DFT results

HSEsol run on CuSc2Al3O8 (space group P1, triclinic) finished: computed minimum vertical band gap = 3.628 eV